Calculated properties

Compound; Case; Theory; Remark; Result
c-BAs; substitutional H impurity at the As site (H_As), charge state -1, 1 unpaired electron, off-center H, free-carrier scattering neglected; HSE06 (partly with r²SCAN force constants) + T-matrix and Boltzmann transport; "the same calculation in r2SCAN missed its lab check on dopants that give free carriers; leaves out scattering by the defect's spin or reorientation; rough, as it's largely extrapolated to long waves"; lattice part of the thermal conductivity at 300 K with 1 × 10²¹ defects per cm³ 35.0 W/m·K
amorphous In-Zn oxide (In:Zn = 1:1); "H atom (neighbours Zn at 1.76 Å (which has 4 O), Zn at 1.83 Å (4 O); nearest O at 2.39 and 2.43 Å) with the most spin in its sphere at interstitial H (charge 0; as H on metal; nearest metals Zn at 1.8 Å, Zn at 1.8 Å, In at 2.9 Å, In at 3.0 Å and Zn at 3.2 Å)"; LAK on r²SCAN geometries; "a learned potential made the glass; the structure isn't a minimum in HSE06; this form is never the stable one in HSE06"; "isotropic ¹H HFCC 726 MHz; A_min(¹H) (hyperfine principal value of smallest magnitude) 724 MHz; ¹H hyperfine coupling tensor principal component (intermediate in magnitude) 727 MHz; largest-magnitude eigenvalue of the ¹H hyperfine matrix 728 MHz"